DFT results

Q: What does HSE (25% exact exchange in Si, 33% in Ge) defect energies in mass action give for 900 °C-grown Ge with 10^19.75/cm³ Ga doping (remark: an upper limit)?
A: The log10(compensating charge concentration [cm^-3]) is 12.

Task: estimate the r2SCAN meta-GGA result for the AcCu3Zn2 (0001) surface in P6/mmm.
Answer: surface energy per unit area 1.2 J/m2

Q: What does r²SCAN+rVV10 give for ZnSiCl in P-3m1?
A: The magnetic moment is 0.0 μB per atom.

Q: What does r2SCAN meta-GGA give for PbGaF7 in Imma?
A: The average volume per atom is 16 Å³/atom.